cubic PtY in Pm-3m was studied in HSE06, where its volume equals 21.1 Å³/atom.